First-principles data

CdNa₄As₂(11-20) surface in R-3m, slab thickness = 7.7 Å by DFT (PBEsol) → valence band maximum below the vacuum level 3.63 eV
RbAuSe in Cmcm, (100) surface, 13.5 Å film by r2SCAN+D3(BJ)+SOC → valence band maximum below the vacuum level 4.46 eV
MgFr₂F₄(100) surface in I4/mmm, slab thickness = 6.3 Å by HISS → valence band maximum below the vacuum level 7.60 eV
Pb₃MgS₃Se(010) surface in Cm, slab thickness = 10.2 Å by DFT (PBEsol) → valence band maximum below the vacuum level 4.64 eV
Al₂GaP₃(10-10) surface in P31m, slab thickness = 17.3 Å by HSEsol → valence band maximum below the vacuum level 6.03 eV
CdZnS2 in Pmn21, (110) surface, 13.7 Å film by r2SCAN+rVV10+SOC → valence band maximum below the vacuum level 6.18 eV
K3BP2 in C2/c, (110) surface, 18.5 Å film by r2SCAN meta-GGA → valence band maximum below the vacuum level 2.95 eV
SnGe in P21, (001) surface, 15.1 Å film, hydrogen-capped by DFT (PBEsol) → valence band maximum below the vacuum level 4.80 eV
MgPb3S4 in R-3m, (11-20) surface, 4.0 Å film by HSE06 hybrid DFT → valence band maximum below the vacuum level 5.57 eV
SnSrS₂(010) surface in Cm, slab thickness = 11.7 Å by optB86b-vdW → valence band maximum below the vacuum level 4.05 eV
ordered PbSe₀.₇₅Te₀.₂₅(100) surface in Imm2, slab thickness = 9.3 Å by HISS+SOC → valence band maximum below the vacuum level 4.67 eV
MgCdSSe in Cm, (010) surface, 8.3 Å film by DFT-LDA → valence band maximum below the vacuum level 6.23 eV
ZrGe₂O₆, (10-11) thin film, approximately 12 Å thick, indexed in the ordered unit cell, with S on the outermost O sites by DFT (PBEsol) → valence band maximum below the vacuum level 6.43 eV
YFBr₂ in P6₃/mmc, isolated sheet, 3 layers thick by HSE06+D3 → valence band maximum below the vacuum level 8.33 eV
MgKRbH₄(100) surface in I4mm, slab thickness = 6.1 Å by r2SCAN+rVV10 → valence band maximum below the vacuum level 3.61 eV
strontium orthosilicate(100) surface in P2₁/m, slab thickness = 10.4 Å by HISS → valence band maximum below the vacuum level 7.10 eV
BeZn3S2Se2 in R3m, (11-20) surface, 9.5 Å film by DFT (PBEsol) → valence band maximum below the vacuum level 5.90 eV
Ir₂CaO₆(10-11) surface in P-31m, slab thickness = 9.9 Å by r2SCAN+D3(BJ)-ATM (remark: doubtful) → valence band maximum below the vacuum level 5.43 eV
strontium metavanadate(010) surface in C2/m, slab thickness = 5.4 Å by r2SCAN meta-GGA → valence band maximum below the vacuum level 6.82 eV
NaYTl2Cl6 in R-3, (11-20) surface, 11.3 Å film by HSE06 hybrid DFT → valence band maximum below the vacuum level 7.54 eV
AlIn₂NP₂(010) surface in Imm2, slab thickness = 5.9 Å by HISS → valence band maximum below the vacuum level 4.87 eV
CaCuO2 in Cmcm, (001) surface, 3.8 Å film by DFT (PBEsol) → valence band maximum below the vacuum level 4.64 eV
HCdOF(010) surface in Pmn2₁, slab thickness = 11.0 Å by r2SCAN+rVV10 → valence band maximum below the vacuum level 7.19 eV
InSbS in Cm, isolated sheet, 1L by r2SCAN meta-GGA (remark: doubtful) → valence band maximum below the vacuum level 6.72 eV
RbAgS3, (001) film, about 10 Å thick (on the ordered crystal's own axes), with Se for the outermost S by DFT (PBEsol) → valence band maximum below the vacuum level 4.68 eV
Zn₃Mg₂S₄Se(100) surface in Imm2, slab thickness = 7.8 Å by BLYP → valence band maximum below the vacuum level 5.77 eV
Al₂GaB₂N₅(010) surface in Imm2, slab thickness = 7.1 Å by DFT (PBEsol) → valence band maximum below the vacuum level 4.17 eV
Mn2Ga2Se5 in P-3m1, sheet, 1 layer by r2SCAN meta-GGA (remark: not the ground state) → valence band maximum below the vacuum level 4.10 eV
HgSr₂AsSb(110) surface in Cmc2₁, slab thickness = 8.8 Å by HSEsol → valence band maximum below the vacuum level 3.18 eV
InAsS₃, titanium-for-arsenic substitution in a sheet, sublattice concentration 1/4 by HSEsol (remark: doubtful) → valence band maximum below the vacuum level 6.43 eV
SrCO3 in P21/m, (010) surface, 5.1 Å film by DFT-LDA → valence band maximum below the vacuum level 6.41 eV
orthorhombic TlO₄Cl(001) surface, slab thickness = 3.7 Å by HSEsol+SOC → valence band maximum below the vacuum level 8.42 eV